| crystal | theory | 450 nm reflectance [%] | 550 nm reflectance [%] | 633 nm reflectance [%] | 650 nm reflectance [%] |
|---|---|---|---|---|---|
| rock-salt terbium monoselenide | r2SCAN meta-GGA | 20 | 65 | 80 | 82 |